First-principles data

When the B_Si-O_N associate in sinoite (Si2N2O) (charge -1, spin 1/2, about C1 symmetry, nucleus: N with 1 B at 1.54 Å and 2 Si at 1.69 to 1.71 Å, 1.54 Å from the atom with the most spin) is calculated with r2SCAN on HSE06 geometries (remark: this charge is never the stable one), the quadrupole coupling eQVzz/h of ¹⁴N is -2.09 MHz and the net spin on the atom (in its Voronoi cell) is 0.061 electrons.
We ran r2SCAN on HSE06 geometries on Hf on Al's site next to a vacancy of N in wurtzite AlN (P63mc) (charge -1, spin 1/2, about C1 symmetry, nucleus: N with 4 Al at 1.87 to 1.96 Å, 3.53 Å from the atom with the most spin, mean of 2 alike) and found that its quadrupole coupling eQVzz/h of ¹⁴N is -0.23 MHz and its net spin on the atom (in its Voronoi cell) is 0.063 electrons.